Simulation summary

## Ba2CuO2Cl (R-3m), neutral Cl vacancy, 24-atom cell, from the pure elements
r2SCAN results
remark: doubtful: it includes the strain energy of another functional's geometry
E_f: 4.9 eV